DFT results

With DFT-HSE06, we obtain for Sc7Au6AgO14 (R-3, No. 148) a computed band gap of 3.10 eV. Calculations on AgMg3PdVO4(PO4)2 (C2/c) with r2SCAN+rVV10 yield a shear modulus of 51 GPa and a tensile modulus of 136 GPa. Calculations on Ga15AlHfSn7O40 (P1) with r2SCANh yield a cell volume per atom of 11.9 A^3/atom. With r2SCAN+rVV10, we obtain for Ga4CuAs3Te2 (I-4m2, No. 119) a net magnetization of 0.00 μB per atom. Calculations on CsSmS2 (P63/mmc) with DFT-HSE06 (remark: 4f levels left out) yield a computed Eg (direct) of 3.62 eV and a computed band gap with SOC of 3.04 eV. Calculations on Cu2CdSiS4 (I-42m) with DFT-HSE06 yield a computed band gap of 2.30 eV. In the lab, Cu2CdSiS4 (wurtz-stannite, Pmn21) shows a band gap of 2.45 eV (300 K, indirect). Calculations on the (20-3) face of IrSn10Mg6SbO30 (Cm, No. 8) with DFT-r2SCAN (remark: may be polar) yield a specific surface energy of 1.20 J/m². Calculations on Ni4SiTe7 (P3m1) with DFT-r2SCAN yield a cell volume per atom of 23.2 A^3/atom.